First-principles data

Task: estimate the r²SCAN result for monoclinic BaIrSn (space group C2/m).
Answer: mean Bader charge on barium atoms 1.26 e, mean Bader charge on iridium atoms -1.10 e and mean Bader charge on tin atoms -0.16 e

Q: What does r²SCAN give for hexagonal BaCa2Zn6 (space group P6/mmm)?
A: The Re εr at 633 nm wavelength is -14 and the Im(ε) at 633 nm is 7.7.

Q: What does r2SCAN+rVV10 give for monoclinic LaPuBr5 (space group P2_1/m)?
A: The electron density-of-states effective mass is 3.8 m0, the effective density of states in the conduction band at 300 K is 1.8e+20 cm⁻³, the spacing of the two lowest conduction bands in the spin channel of the CBM is 0.00 eV, the energy of the opposite-spin conduction band minimum above the CBM is 0.42 eV, the effective hole mass is 11 m0 and the hole DOS effective mass is 6.3 m0.

Task: estimate the r2SCAN+rVV10 result for orthorhombic Tl3NbSe2S2 (space group Fmm2).
Answer: formation energy relative to the convex hull 13 meV per atom, E_coh per atom 3.90 eV per atom, density 6.61 g/cm³ and formation energy E_f calculated with spin–orbit coupling (SOC) -0.671 eV per atom